DFT-HSE06 run on Ge₃MnO₈ in No. 65 finished: magnetization M = 0.00 μ_B/atom
DFT-r2SCAN run on Ta in Pm-3n finished: magnetization M = 0.00 μ_B/atom
r2SCAN+U+rVV10 run on Cu₂HfO₃ in No. 59 finished: magnetization M = 0.00 μ_B/atom
r2SCAN+U run on Ni₂O₇TlY in No. 74 finished: magnetization M = 0.00 μ_B/atom
DFT-PBEsol run on PoRa in No. 221 finished: magnetization M = 0.00 μ_B/atom
r2SCAN+rVV10 run on Al2HfS4 in P3m1 finished: magnetization M = 0.00 μ_B/atom
r2SCAN+rVV10 run on SbSe₂Tl in No. 227 finished: magnetization M = 0.00 μ_B/atom
DFT-r2SCAN run on Ni₂Pt in No. 71 finished: magnetization M = 0.68 μ_B/atom
DFT-r2SCAN run on DyScSb2 in R-3m (remark: 4f moments left out) finished: magnetization M = 0.00 μ_B/atom
DFT-r2SCAN run on sodium tantalum oxide (NaTaO₃) in No. 161 finished: magnetization M = 0.00 μ_B/atom
DFT-r2SCAN run on Mo₃O₄ in No. 176 finished: magnetization M = 0.00 μ_B/atom
r2SCAN+U run on Mg₇NiO₈ in No. 123 finished: magnetization M = 0.00 μ_B/atom
DFT-r2SCAN run on α-tin monotelluride finished: magnetization M = 0.00 μ_B/atom
DFT-r2SCAN run on IrLiSiTi in No. 216 finished: magnetization M = 0.00 μ_B/atom
vdW-DF3-opt2 run on hafnium tritelluride (HfTe₃) in No. 11 finished: magnetization M = 0.00 μ_B/atom
DFT-HSE06 run on HgGe2O5 in Pbam finished: magnetization M = 0.00 μ_B/atom
r2SCAN+U run on CsFeO2 in I-42d finished: magnetization M = 0.00 μ_B/atom
DFT-PBEsol run on AgAuK₄ in No. 97 finished: magnetization M = 0.00 μ_B/atom
DFT-r2SCAN run on AlAuTi in No. 194 finished: magnetization M = 0.00 μ_B/atom
DFT-r2SCAN run on CdO₃Sr₂ in No. 164 finished: magnetization M = 0.00 μ_B/atom
DFT-r2SCAN run on AlCuGeSe₄ in No. 82 finished: magnetization M = 0.00 μ_B/atom
DFT-r2SCAN run on Bi₂CaO₄ in No. 1 finished: magnetization M = 0.00 μ_B/atom
DFT-PBEsol run on CHfLuPb in No. 186 finished: magnetization M = 0.00 μ_B/atom
r2SCAN+rVV10 run on ILi₅Te₄ in No. 139 finished: magnetization M = 0.00 μ_B/atom